Computed values

According to HSE, interstitial H near the SiO2/Si(001) interface (0.6 Å into the amorphous SiO2 from interface 1, bonded to 2 Si at charge +1, bonded to 1 Si at charge -1) (remark: one site in one model; a metastable level; its rebonding leaves an atom further out short of a bond; its depth differs with its charge; this method missed its lab check) has a +1/0 trap level above the silicon valence band edge of 0.92 eV, an EC − Et (+1/0, Si) of 0.20 eV, a thermodynamic charge-state transition energy (+1/0) measured from the valence band top of amorphous SiO2 of 4.53 eV and a depth of the (+1/0) defect level below the conduction band edge of amorphous SiO2 of 2.94 eV.
At the HSE level, near-interfacial V_N (H added) in Si3N4/Si(001) (3.7 Å into the amorphous Si3N4 from interface 1) (remark: one site in one model; one charge is only metastable; this method missed its lab check) shows a 0/-1 trap level above the silicon valence band edge of 2.47 eV.
According to HISS, interstitial H near the HfSiO4/Si(001) interface (0.2 Å into the amorphous HfSiO4 from interface 1, the upper (001) face of Si against HfSiO4, bonded to 1 Si at charge +1, bonded to 1 Si at charge -1) (remark: one site in one model; a metastable level in HSE06; its rebonding leaves an atom further out short of a bond; its depth differs with its charge; the same calculation in HSE06 missed its lab check) has a 0/-1 trap level above the silicon valence band edge of 0.73 eV.
At the HSE level, interstitial N near the Si4O5N2/Si(001) interface (1.5 Å into the Si from interface 2, bonded to 3 Si at charge +1, bonded to 2 Si at charge -1) (remark: one site in one model; includes a wider rearrangement of the stack; its rebonding leaves an atom further out short of a bond; the defect moves or rebonds away from this site; this method missed its lab check) shows a +1/0 trap level above the silicon valence band edge of 0.64 eV, an EC − Et (+1/0, Si) of 0.48 eV, a thermodynamic charge-state transition energy (+1/0) measured from the valence band top of amorphous Si4O5N2 of 2.85 eV and a depth of the (+1/0) defect level below the conduction band edge of amorphous Si4O5N2 of 3.15 eV.